| Formula | Space group | Case | Method | Remark | Result | experiment |
|---|---|---|---|---|---|---|
| Ag1 O12 Pb4 V3 (21-30) surface | P63, no. 173 | - | r2SCAN | perhaps lowered by a distortion | surface energy 0.54 J/m2 | - |
| 2H β-GaSe | - | element: Se | r²SCAN+rVV10 | - | energy of a vacancy of Se in a face 3.24 eV | - |
| Ag1 Mg4 P3 | Imm2, no. 44 | - | HSEsol | - | volume 20.5 Å³/atom | - |
| C1 Si1 | P42/mnm, no. 136 | - | r2SCAN | - | density-of-states mass of the electrons 0.58 mₑ; density-of-states mass of the holes 1.81 mₑ; electrons' least distance to the next band, among the states near their edge 2.35 eV; electron mass in the lightest direction 0.34 mₑ; electron mass in the heaviest direction 0.45 mₑ; distance from the electrons' edge to the other spin's 0.00 eV | C1 Si1 (6H, P63mc): electron mass 0.69 m_e |
| PdGa5Al3O14 | P1 | - | r2SCAN | - | shear modulus 113 GPa; Young's modulus 290 GPa | - |
| Ge1 H2 Si4 | P3m1, no. 156 | - | r²SCAN+D4 | - | bulk modulus 33 GPa | - |
| Lu1 Mo3 | P4/nmm, no. 129 | - | r2SCAN | - | net magnetic moment 0.00 μB/atom | - |
| O5 Rb2 Si2 | Ibam, no. 72 | - | r2SCAN | - | density 3.23 g/cm³; energy above competing phases 58 meV/atom; cohesive energy 5.45 eV/atom | O5 Rb2 Si2 (amorphous): density 3.275 g/cm³ |
| Hg1 Mg31 O32 | Pm-3m, no. 221 | non-spin-polarized | r2SCAN | - | volume 9.4 Å³/atom | - |
| At1 Cu1 Mn14 Se14 | I-4, no. 82 | - | r2SCAN | - | volume 25.2 Å³/atom | - |
| GdCu5In | R-3m | - | r2SCAN | - | formation energy -0.23 eV/atom | - |
| Ga1 K3 Sb2 | Ibam, no. 72 | - | HSE06 | - | theoretical band gap 1.26 eV | - |
| AgInSnSeS3 | Ima2 | (112) surface | r2SCAN | - | surface energy 0.41 J/m2 | - |
| InIr3Te2S3 | P212121 | (011) surface | r²SCAN+rVV10 | - | surface energy 1.15 J/m2 | - |
| C6 In1 Nb12 Pb1 Si4 | P-6, no. 174 | - | r2SCAN | - | net magnetic moment 0.00 μB/atom | - |
| Ac2 C2 N1 | C2/m, no. 12 | - | r²SCAN+rVV10 | - | net magnetic moment 0.00 μB/atom | - |
| Lu2 Se4 Sr1 | Pnma, no. 62 | - | r2SCAN | - | density 6.67 g/cm³; cohesive energy 5.14 eV/atom | density 6.74 g/cm³ (CaFe2O4 type, X-ray density) |
| K2 S3 Sn1 | Pnma, no. 62 | - | r2SCAN | - | volume 28.9 Å³/atom | - |
| AcNi2B2 | I4/mmm | - | PBEsol | - | formation energy -0.32 eV/atom | - |
| Cs4ZnSe3 | P-1 | - | r²SCAN+rVV10 | - | density 4.16 g/cm³; energy above competing phases 14 meV/atom; cohesive energy 2.88 eV/atom | - |
| Hf1 N3 Ti2 | C2/m, no. 12 | - | r2SCAN | - | volume 10.3 Å³/atom | - |
| Nb2 O5 | C2, no. 5 | - | r2SCAN | - | bulk modulus 163 GPa | - |
| Cd4 Hg1 Se4 Te1 | I-4, no. 82 | - | r²SCAN+rVV10 | - | density 6.12 g/cm³; energy above competing phases 36 meV/atom; cohesive energy 2.51 eV/atom | - |
| ErCuO2 | P63/mmc | - | HSE06 | - | volume 14.9 Å³/atom | - |